[r2SCAN + SOC] K3AuSn4 (space group Pmmn): valence-band spin splitting Δv = 0.00 meV, coefficient α of the SOC-induced valence-band spin splitting = 0.00 eV Å, conduction band spin-splitting energy = 0.00 meV, spin-splitting coefficient αCB = 0.00 eV Å